Computed values

Task: estimate the DFT (PBE) result for the (100) surface of Y3Ag2 (P4/mbm) (4.2 Å film).
Answer: electronic density of states near the Fermi level (within about 0.2 eV) 1.440 states/eV per atom

Task: estimate the r2SCAN meta-GGA result for BN (Fmm2).
Answer: theoretical band-gap energy 3.9 eV
Experimentally, BN (h-BN, P63/mmc) has a band gap of 5.9 eV (approximate).